formula  space group  case  theory  remark  result
D024 ZrPd3  P63/mmc, No. 194  cell and coordinates from the r²SCAN meta-GGA  r2SCAN+SOC + Boltzmann transport with a constant relaxation time  the same calculation in r2SCAN missed its lab check on Hall coefficients for a constant mean free path; a component's sign depends on the scattering that is assumed  ordinary Hall coefficient R0 at 295 K in a weak field parallel to a (negative for electron-like carriers) 10.8 ×10⁻¹⁰ m³/C; initial slope dρ_H/dB of the ordinary Hall resistivity at 295 K for B ∥ c (negative if electron-like) 27.4 ×10⁻¹⁰ m³/C; ordinary ⟨RH⟩ (295 K, B → 0, orientation average) 16.3 ×10⁻¹⁰ m³/C
YNi4Si  Cmmm, No. 65  r²SCAN geometry, c < a < b setting  PBEsol + Boltzmann transport with a constant relaxation time  the same calculation in r2SCAN missed its lab check on Hall coefficients for a constant mean free path  ordinary Hall coefficient R0 at 295 K in a weak field parallel to a (negative for electron-like carriers) 0.259 ×10⁻¹⁰ m³/C; ordinary low-field Hall coefficient RH for B ∥ b at 295 K (negative for electrons) 0.274 ×10⁻¹⁰ m³/C; initial slope dρ_H/dB of the ordinary Hall resistivity at 295 K for B ∥ c (negative if electron-like) -0.626 ×10⁻¹⁰ m³/C; ordinary ⟨RH⟩ (295 K, B → 0, orientation average) -0.031 ×10⁻¹⁰ m³/C
CaNiIn2  Cmcm, No. 63  after r2SCAN structural relaxation, unit cell with a < c < b  PBEsol + Boltzmann transport with a constant mean free path  the same calculation in r2SCAN missed its lab check; a component's sign depends on the scattering that is assumed  ordinary Hall coefficient R0 at 295 K in a weak field parallel to a (negative for electron-like carriers) -0.666 ×10⁻¹⁰ m³/C; ordinary low-field Hall coefficient RH for B ∥ b at 295 K (negative for electrons) 3.35 ×10⁻¹⁰ m³/C; initial slope dρ_H/dB of the ordinary Hall resistivity at 295 K for B ∥ c (negative if electron-like) -1.17 ×10⁻¹⁰ m³/C; ordinary ⟨RH⟩ (295 K, B → 0, orientation average) 0.503 ×10⁻¹⁰ m³/C
Rh2B  Pnma  r2SCAN structure, axes b < a < c  HSE06 + Boltzmann transport with a constant mean free path  the same calculation in r2SCAN missed its lab check; a component's sign depends on the scattering that is assumed  ordinary Hall coefficient R0 at 295 K in a weak field parallel to a (negative for electron-like carriers) -1.02 ×10⁻¹⁰ m³/C; ordinary low-field Hall coefficient RH for B ∥ b at 295 K (negative for electrons) -2.68 ×10⁻¹⁰ m³/C; initial slope dρ_H/dB of the ordinary Hall resistivity at 295 K for B ∥ c (negative if electron-like) 0.070 ×10⁻¹⁰ m³/C; ordinary ⟨RH⟩ (295 K, B → 0, orientation average) -1.21 ×10⁻¹⁰ m³/C
NbPt3  P21/m  r2SCAN structure, axes a < b < c  LAK + Boltzmann transport with a constant mean free path  the same calculation in r2SCAN missed its lab check; the mean Hall coefficient's sign depends on the scattering that is assumed; so anisotropic that a polycrystal's value can lie far from the mean  ordinary ⟨RH⟩ (295 K, B → 0, orientation average) -3.84 ×10⁻¹⁰ m³/C
Pt5SiSb  P4/mmm, No. 123  cell and coordinates from the r²SCAN meta-GGA  r2SCAN + Boltzmann transport with a constant mean free path  this method missed its lab check  ordinary Hall coefficient R0 at 295 K in a weak field parallel to a (negative for electron-like carriers) -4.39 ×10⁻¹⁰ m³/C; initial slope dρ_H/dB of the ordinary Hall resistivity at 295 K for B ∥ c (negative if electron-like) 1.70 ×10⁻¹⁰ m³/C; ordinary ⟨RH⟩ (295 K, B → 0, orientation average) -2.36 ×10⁻¹⁰ m³/C
BiRe2O6  C2/c, No. 15  structure optimized with r2SCAN, axes chosen so that a > c > b  PBEsol + Boltzmann transport with a constant mean free path  the same calculation in r2SCAN missed its lab check; so anisotropic that a polycrystal's value can lie far from the mean  ordinary ⟨RH⟩ (295 K, B → 0, orientation average) -6.52 ×10⁻¹⁰ m³/C
ZrRhSn  P-62c, No. 190  cell and coordinates from the r²SCAN meta-GGA  r2SCAN + Boltzmann transport with a constant mean free path  this method missed its lab check; so anisotropic that a polycrystal's value can lie far from the mean  ordinary Hall coefficient R0 at 295 K in a weak field parallel to a (negative for electron-like carriers) -9.00 ×10⁻¹⁰ m³/C; initial slope dρ_H/dB of the ordinary Hall resistivity at 295 K for B ∥ c (negative if electron-like) -20.0 ×10⁻¹⁰ m³/C; ordinary ⟨RH⟩ (295 K, B → 0, orientation average) -12.7 ×10⁻¹⁰ m³/C
HfWSi  Pnma, No. 62  relaxed using the r2SCAN functional, b the shortest axis and c the longest  LAK + Boltzmann transport with a constant mean free path  the same calculation in r2SCAN missed its lab check; a component's sign depends on the scattering that is assumed  ordinary Hall coefficient R0 at 295 K in a weak field parallel to a (negative for electron-like carriers) -0.295 ×10⁻¹⁰ m³/C; ordinary low-field Hall coefficient RH for B ∥ b at 295 K (negative for electrons) -3.44 ×10⁻¹⁰ m³/C; initial slope dρ_H/dB of the ordinary Hall resistivity at 295 K for B ∥ c (negative if electron-like) 0.244 ×10⁻¹⁰ m³/C; ordinary ⟨RH⟩ (295 K, B → 0, orientation average) -1.16 ×10⁻¹⁰ m³/C
KHg2-type SrAl2  -  after r2SCAN structural relaxation, unit cell with a < c < b  PBEsol + Boltzmann transport with a constant relaxation time  the same calculation in r2SCAN missed its lab check on Hall coefficients for a constant mean free path; a component's sign depends on the scattering that is assumed; so anisotropic that a polycrystal's value can lie far from the mean  ordinary Hall coefficient R0 at 295 K in a weak field parallel to a (negative for electron-like carriers) 1.65 ×10⁻¹⁰ m³/C; ordinary low-field Hall coefficient RH for B ∥ b at 295 K (negative for electrons) 13.6 ×10⁻¹⁰ m³/C; initial slope dρ_H/dB of the ordinary Hall resistivity at 295 K for B ∥ c (negative if electron-like) 1.57 ×10⁻¹⁰ m³/C; ordinary ⟨RH⟩ (295 K, B → 0, orientation average) 5.60 ×10⁻¹⁰ m³/C
Lu3Ni8Al  P63/mmc, No. 194  cell and coordinates from the r²SCAN meta-GGA  LAK + Boltzmann transport with a constant relaxation time  the same calculation in r2SCAN missed its lab check on Hall coefficients for a constant mean free path  ordinary Hall coefficient R0 at 295 K in a weak field parallel to a (negative for electron-like carriers) -4.42 ×10⁻¹⁰ m³/C; initial slope dρ_H/dB of the ordinary Hall resistivity at 295 K for B ∥ c (negative if electron-like) 14.5 ×10⁻¹⁰ m³/C; ordinary ⟨RH⟩ (295 K, B → 0, orientation average) 1.89 ×10⁻¹⁰ m³/C
β-MgAgSb  P4/nmm, No. 129  cell and coordinates from the r²SCAN meta-GGA  HSE06 + Boltzmann transport with a constant relaxation time  the same calculation in r2SCAN missed its lab check on Hall coefficients for a constant mean free path  ordinary Hall coefficient R0 at 295 K in a weak field parallel to a (negative for electron-like carriers) 11.7 ×10⁻¹⁰ m³/C; initial slope dρ_H/dB of the ordinary Hall resistivity at 295 K for B ∥ c (negative if electron-like) 5.10 ×10⁻¹⁰ m³/C; ordinary ⟨RH⟩ (295 K, B → 0, orientation average) 9.50 ×10⁻¹⁰ m³/C
Al6Re  Cmcm, No. 63  relaxed using the r2SCAN functional, b the shortest axis and c the longest  r2SCAN+SOC + Boltzmann transport with a constant relaxation time  the same calculation in r2SCAN missed its lab check on Hall coefficients for a constant mean free path; the mean Hall coefficient's sign depends on the scattering that is assumed; so anisotropic that a polycrystal's value can lie far from the mean  ordinary Hall coefficient R0 at 295 K in a weak field parallel to a (negative for electron-like carriers) 0.499 ×10⁻¹⁰ m³/C; ordinary low-field Hall coefficient RH for B ∥ b at 295 K (negative for electrons) 0.838 ×10⁻¹⁰ m³/C; initial slope dρ_H/dB of the ordinary Hall resistivity at 295 K for B ∥ c (negative if electron-like) -0.930 ×10⁻¹⁰ m³/C; ordinary ⟨RH⟩ (295 K, B → 0, orientation average) 0.136 ×10⁻¹⁰ m³/C
LaMgRh  Pnma, No. 62  relaxed using the r2SCAN functional, b the shortest axis and c the longest  r2SCAN+SOC + Boltzmann transport with a constant relaxation time  the same calculation in r2SCAN missed its lab check on Hall coefficients for a constant mean free path; so anisotropic that a polycrystal's value can lie far from the mean  ordinary Hall coefficient R0 at 295 K in a weak field parallel to a (negative for electron-like carriers) -1.06 ×10⁻¹⁰ m³/C; ordinary low-field Hall coefficient RH for B ∥ b at 295 K (negative for electrons) -3.98 ×10⁻¹⁰ m³/C; initial slope dρ_H/dB of the ordinary Hall resistivity at 295 K for B ∥ c (negative if electron-like) 3.08 ×10⁻¹⁰ m³/C; ordinary ⟨RH⟩ (295 K, B → 0, orientation average) -0.654 ×10⁻¹⁰ m³/C
L1₁-ordered PtCu  -  cell and coordinates from the r²SCAN meta-GGA  r2SCAN + Boltzmann transport with a constant relaxation time  this method missed its lab check on Hall coefficients for a constant mean free path; the mean Hall coefficient's sign depends on the scattering that is assumed; so anisotropic that a polycrystal's value can lie far from the mean  ordinary Hall coefficient R0 at 295 K in a weak field parallel to a (negative for electron-like carriers) -0.019 ×10⁻¹⁰ m³/C; initial slope dρ_H/dB of the ordinary Hall resistivity at 295 K for B ∥ c (negative if electron-like) 1.32 ×10⁻¹⁰ m³/C; ordinary ⟨RH⟩ (295 K, B → 0, orientation average) 0.429 ×10⁻¹⁰ m³/C
SrPd3O4  Pm-3n, No. 223  cell and coordinates from the r²SCAN meta-GGA  LAK + Boltzmann transport with a constant mean free path  the same calculation in r2SCAN missed its lab check; it has a gap, or nearly one, in some functional, so may be no metal  ordinary Hall effect (OHE) coefficient at 295 K (weak field, negative for electrons) 23.1 ×10⁻¹⁰ m³/C
π-phase Mg3FeAl9Si5  -  cell and coordinates from the r²SCAN meta-GGA  r2SCAN + Boltzmann transport with a constant mean free path  this method missed its lab check  ordinary Hall coefficient R0 at 295 K in a weak field parallel to a (negative for electron-like carriers) 5.96 ×10⁻¹⁰ m³/C; initial slope dρ_H/dB of the ordinary Hall resistivity at 295 K for B ∥ c (negative if electron-like) -5.01 ×10⁻¹⁰ m³/C; ordinary ⟨RH⟩ (295 K, B → 0, orientation average) 2.30 ×10⁻¹⁰ m³/C
Cr3Si-type Nb3Pt  -  cell and coordinates from the r²SCAN meta-GGA  PBEsol + Boltzmann transport with a constant relaxation time  the same calculation in r2SCAN missed its lab check on Hall coefficients for a constant mean free path; the lattice has imaginary phonons at 295 K in one or more functionals; the mean Hall coefficient's sign depends on the scattering that is assumed  ordinary Hall effect (OHE) coefficient at 295 K (weak field, negative for electrons) 2.71 ×10⁻¹⁰ m³/C
KCu4Sb2  R-3m  r2SCAN structure  r2SCAN + Boltzmann transport with a constant mean free path  this method missed its lab check; the mean Hall coefficient's sign depends on the scattering that is assumed; so anisotropic that a polycrystal's value can lie far from the mean; numerically unsure, as it hardly conducts in one direction  ordinary Hall coefficient R0 at 295 K in a weak field parallel to a (negative for electron-like carriers) 19.5 ×10⁻¹⁰ m³/C; initial slope dρ_H/dB of the ordinary Hall resistivity at 295 K for B ∥ c (negative if electron-like) 5.73 ×10⁻¹⁰ m³/C; ordinary ⟨RH⟩ (295 K, B → 0, orientation average) 14.9 ×10⁻¹⁰ m³/C
Cu2HfIn  Fm-3m, No. 225  cell and coordinates from the r²SCAN meta-GGA  HSE06 + Boltzmann transport with a constant relaxation time  the same calculation in r2SCAN missed its lab check on Hall coefficients for a constant mean free path  ordinary Hall effect (OHE) coefficient at 295 K (weak field, negative for electrons) -2.25 ×10⁻¹⁰ m³/C
Li2IrIn  F-43m, No. 216  -  RPBE + Boltzmann transport with electron-phonon scattering  the same calculation in r2SCAN missed its lab check on Hall coefficients for a constant mean free path  ordinary Hall effect (OHE) coefficient at 295 K (weak field, negative for electrons) 1.26 ×10⁻¹⁰ m³/C; lattice-scattering-limited Hall mobility at 295 K 15 cm² V⁻¹ s⁻¹
LaAg3Al2  P6/mmm, No. 191  cell and coordinates from the r²SCAN meta-GGA  LAK + Boltzmann transport with a constant mean free path  the same calculation in r2SCAN missed its lab check  ordinary Hall coefficient R0 at 295 K in a weak field parallel to a (negative for electron-like carriers) 1.34 ×10⁻¹⁰ m³/C; initial slope dρ_H/dB of the ordinary Hall resistivity at 295 K for B ∥ c (negative if electron-like) 3.49 ×10⁻¹⁰ m³/C; ordinary ⟨RH⟩ (295 K, B → 0, orientation average) 2.06 ×10⁻¹⁰ m³/C
Sc3OsC4  Immm, No. 71  relaxed using the r2SCAN functional, a the shortest axis and c the longest  r2SCAN + Boltzmann transport with a constant relaxation time  this method missed its lab check on Hall coefficients for a constant mean free path; the mean Hall coefficient's sign depends on the scattering that is assumed; so anisotropic that a polycrystal's value can lie far from the mean  ordinary Hall coefficient R0 at 295 K in a weak field parallel to a (negative for electron-like carriers) -1.41 ×10⁻¹⁰ m³/C; ordinary low-field Hall coefficient RH for B ∥ b at 295 K (negative for electrons) 3.19 ×10⁻¹⁰ m³/C; initial slope dρ_H/dB of the ordinary Hall resistivity at 295 K for B ∥ c (negative if electron-like) -0.243 ×10⁻¹⁰ m³/C; ordinary ⟨RH⟩ (295 K, B → 0, orientation average) 0.511 ×10⁻¹⁰ m³/C
PdSn3  Cmce, No. 64  structure optimized with r2SCAN, axes chosen so that a > c > b  PBEsol + Boltzmann transport with a constant mean free path  the same calculation in r2SCAN missed its lab check  ordinary Hall coefficient R0 at 295 K in a weak field parallel to a (negative for electron-like carriers) -3.58 ×10⁻¹⁰ m³/C; ordinary low-field Hall coefficient RH for B ∥ b at 295 K (negative for electrons) 2.43 ×10⁻¹⁰ m³/C; initial slope dρ_H/dB of the ordinary Hall resistivity at 295 K for B ∥ c (negative if electron-like) -1.86 ×10⁻¹⁰ m³/C; ordinary ⟨RH⟩ (295 K, B → 0, orientation average) -1.00 ×10⁻¹⁰ m³/C